MoSi2-type Au2Al, +1% biaxial strain in the (001) plane, other dimensions held / rSCAN / near-Fermi-level density of states (DOS, window half-width ≈ 0.2 eV): 0.233 states/eV per atom / average Fermi velocity: 12.14 10⁵ m/s
monoclinic Ta2Nb7 (C2/m), -2% biaxial strain in the (100) plane / r²SCAN+SOC / near-Fermi-level density of states (DOS, window half-width ≈ 0.2 eV): 1.399 states/eV per atom
hexagonal AgCu6Si (P-6m2) / r²SCAN+rVV10 / near-Fermi-level density of states (DOS, window half-width ≈ 0.2 eV): 0.275 states/eV per atom
Cu3Ir4Ge2 (P-3m1) / r2SCAN meta-GGA / near-Fermi-level density of states (DOS, window half-width ≈ 0.2 eV): 0.498 states/eV per atom